Computed values

| Formula | Space group | Functional | Mean distance from Pd to its 13 nearest neighbours [Å] |
|---|---|---|---|
| Pd2AuCu4 | Cmcm | DFT-r2SCAN | 2.758 |
| PdAu5Cu8 | Cmmm | DFT-r2SCAN | 2.745 |